Computed values

## AgInTeSe (P1)
PET-OMAD-S (machine-learned potential) results
Hill shear modulus: 23.94 GPa
Young's modulus (Voigt–Reuss–Hill average): 63.44 GPa
highest zone-center phonon frequency of the computed cell: 148.9 cm^-1
energy of mixing ΔE_mix (reference states: AgInSe2 and AgInTe2, both in space group R-3m): 11.49 meV atom⁻¹
νH: 0.325
polycrystalline longitudinal elastic wave velocity vl: 3.521 km/s

## CdHg3Se3Te (R3m)
DFT (PBEsol) results
remark: doubtful
κl,avg (300 K): 0.683 W/(m K)
c-axis phonon thermal conductivity κph at T = 300 K: 0.719 W/(m K)
average lattice thermal conductivity of the isotopically pure crystal at 300 K: 0.684 W/(m K)

## CoFCl (P2_1/m)
DFT-LDA results
remark: doubtful: it includes the strain energy of another functional's geometry
formation enthalpy: -1.1 eV atom⁻¹

## YMn2Ge2 (I4/mmm)
r2SCAN meta-GGA results
net magnetization: 1.5 μ_B/atom

## TaNbAsP (Pc)
SOGGA results
remark: without LO-TO splitting
highest Γ-point phonon frequency: 388 cm^-1

## NaBaAgVSe4 (I-4)
TM results
remark: doubtful: it includes the strain energy of another functional's geometry
formation enthalpy: -1.0 eV atom⁻¹

## ScBi2SbSe2Te4 (Pm)
r2SCAN+D3(BJ) results
calculated energy gap: 0.8 eV

## Mg3ZnSe4 (P-43m)
r2SCAN meta-GGA results
formation enthalpy: -1.3 eV atom⁻¹

## Y5LaN6 (C2/m)
DFT (PBEsol) results
Hill shear modulus: 113.1 GPa
Young's modulus (Voigt–Reuss–Hill average): 275.5 GPa
νH: 0.218
polycrystalline longitudinal elastic wave velocity vl: 7.123 km/s
polycrystalline shear wave velocity: 4.280 km/s
Debye characteristic temperature from elastic data: 572.0 K

## GaAl2N3 (P6_3mc), -1% biaxial strain in the (0001) plane
r2SCAN meta-GGA results
strain energy: 3.508 meV atom⁻¹
average of the two in-plane principal stresses (tension taken as positive): -4.979 GPa

## CsRbThSnS4 (P2/m)
r2SCAN meta-GGA results
lowest optical phonon frequency at Γ (imaginary shown as negative): -27.21 cm^-1

## CaCu2Se2 (P-3m1)
GAM results
direction-averaged hole mass mh (harmonic mean): 0.337 m0
Hill shear modulus: 23.86 GPa
Young's modulus (Voigt–Reuss–Hill average): 60.85 GPa
elastic stiffness c11: 81.07 GPa
elastic stiffness c12: 24.33 GPa

## Mo2P3 (P-6m2)
r2SCAN+SOC results
V/N: 16 A^3/atom

## InSb (P2_1/m)
DFT-LDA results
Fermi velocity averaged over the Fermi surface: 9.814 10⁵ m/s

## VRuPtAu (Pmmm), -3% biaxial strain in the (100) plane
MACE-MPA-0 (machine-learned potential) results
lowest optical phonon frequency at Γ (imaginary shown as negative): 76.51 cm^-1

## V6CN2 (P-31m)
DFT (PBEsol) results
elastic stiffness c33: 462.5 GPa
elastic stiffness c44: 146.0 GPa
νH: 0.285
polycrystalline longitudinal elastic wave velocity vl: 8.718 km/s
polycrystalline shear wave velocity: 4.783 km/s
Debye characteristic temperature from elastic data: 729.1 K

## Be2CdZn2S5 (R3m), +3% biaxial strain in the (11-20) plane, other dimensions held
DFT (PBEsol) results
lowest optical phonon frequency at Γ (imaginary shown as negative): 44.93 cm^-1

## Ag2CdZrS4 (I-42m)
DFT (PBEsol) results
Debye characteristic temperature from elastic data: 165.5 K

## NaLiBe2Sb2 (P-3m1), +3.6% uniaxial strain along [11-20]
HSE06 hybrid DFT results
calculated energy gap: 1.2 eV

## AgSn3 (R-3m)
HSE06 hybrid DFT results
remark: without LO-TO splitting
highest Γ-point phonon frequency: 129 cm^-1

## KRbCa2AsSb (P4mm)
DFT (PBEsol) results
formation enthalpy: -0.8 eV atom⁻¹

## Cu2MgSiSe2Te2 (Fmm2)
DFT (PBEsol) results
V/N: 24 A^3/atom

## ZrTiNi6 (Cmmm)
r2SCAN meta-GGA results
average DOS within approximately ±0.4 eV of the Fermi level: 0.877 states/eV per atom
highest zone-center phonon frequency of the computed cell: 263.4 cm^-1
energy of mixing ΔE_mix (reference states: TiNi3 and ZrNi3, both in space group I4/mmm): 15.07 meV atom⁻¹

## NaLiLaYTe4 (P2/m)
r2SCAN meta-GGA results
static relative permittivity: 18